Calculated properties

| formula | system | method | remark | segregation energy, E(La at site) − E(La at slab centre) [eV per La] |
|---|---|---|---|---|
| freestanding Hf0.5Zr0.5O2 membrane with (001) faces and 6 cation layers, derived from the polar oIII polymorph (Pca2_1) | polar axis c, Hf and Zr in alternate planes, 1×2 cell, with 2 × (OH⁻ added on the positive face and H⁺ added on the negative face), doped with 2 La for Hf and 1 O vacancy per 53 Å² cell, dopants in the outermost cation layer at the polarization's positive face | r2SCAN on r2SCAN+rVV10 geometries | the same calculation in r2SCAN+rVV10 missed its lab check; includes a lasting rearrangement of the host; the doped film is only metastable with the dopants in the middle | -1.166 |